Calculations on BiGaGe6O16 (#2) with r2SCAN meta-GGA yield a magnetic moment per atom of 0.0 μ_B/atom.

Calculations on B6Re2Ti5 (#65) with r2SCAN meta-GGA yield a magnetic moment per atom of 0.0 μ_B/atom.